Computed values

crystal  symmetry  case  functional  remark  result
TaN (tantalum mononitride)  P-6m2, #187  Sn_Ta  optB86b-vdW on r2SCAN geometries  not checked against measurements  dissolution energy of Sn with elemental bulk Sn and Ta as reference states 5.16 eV
excess Tl atom dissolved in fluorosilicate glass (SiOF) at 7% F  -  charge state q = +1, electron chemical potential at midgap, average over the cells' most stable sites  r2SCAN+rVV10 on r2SCAN geometries  not checked against measurements; the glass is a bond-switching model  incorporation energy with respect to bulk Tl -0.35 eV; insertion energy relative to an isolated Tl atom -2.71 eV
Ag interstitial in a-Ni50Ta50  -  geometry-optimized from the largest cavities, site average  r²SCAN  not checked against measurements; a learned potential made the glass  incorporation energy with respect to bulk Ag 1.64 eV; saddle-point energy of the lowest-barrier hop relative to bulk Ag 3.50 eV
TiSi (titanium monosilicide)  Pnma, #62  Re_i  PBEsol on r2SCAN geometries  not checked against measurements; it pushes an atom of Si off its site  heat of solution of Re from bulk rhenium 5.04 eV
HfC (hafnium monocarbide)  Fm-3m, #225  Cr_i  r²SCAN  not checked against measurements  heat of solution of Cr from bulk chromium 7.11 eV
NbSi2 (niobium disilicide)  P6222, #180  Al_Si, Δμi ≤ 0 and vacancy E_f ≥ 0 as the only bounds on the rich limits, no limits from other compounds  RPBE on r2SCAN geometries  not checked against measurements  solution energy of Al under Nb-rich conditions, relative to bulk Al -0.58 eV; solution energy of Al under Si-rich conditions, relative to bulk Al 0.20 eV
ZrC (zirconium monocarbide)  Fm-3m, #225  Cd_i  r²SCAN  not checked against measurements; it pushes an atom of C off its site  heat of solution of Cd from bulk cadmium 7.94 eV
Ti2CN  I41/amd, #141  Zn_N, atomically ordered alloy  r²SCAN  not checked against measurements  Zn impurity formation energy, referenced to bulk Zn and N2 6.67 eV
titanium tantalum nitride TiTaN2  I41/amd, #141  H at a vacancy trap on the Ti sublattice, H coordinated by 1 N, host N off-site, including the vacancy formation energy, μ_H from H2(g), μ_Ti of elemental Ti  r2SCAN+rVV10 on rescaled r2SCAN geometries  not checked against measurements; the real crystal is probably full of vacancies, unlike this ideal one  E_sol (no ZPE) 1.97 eV; zero-point-corrected dissolution energy (zero-point term from r²SCAN) 2.17 eV
extra nickel atom in amorphous hydrogenated silicon carbide (a-SiC:H) with H content of 42%  -  charge state q = -1, electron chemical potential at midgap, average over the cells' most stable sites  r²SCAN  not checked against measurements; the glass is a bond-switching model  incorporation energy with respect to bulk Ni 1.46 eV; insertion energy relative to an isolated Ni atom -3.13 eV
CoSi2 (cobalt disilicide)  Fm-3m, #225  Ir_Co  r²SCAN  not checked against measurements  dissolution energy of Ir with elemental bulk Ir and Co as reference states -0.16 eV
Ti interstitial in a-HfO2  -  charge state 0, ground-state site in each structural model, averaged over models  DD-PBE0 on r2SCAN geometries  not checked against measurements; a learned potential made the glass; an electronic state is unsure; the glass settled further in some cells  insertion energy relative to an isolated Ti atom -3.58 eV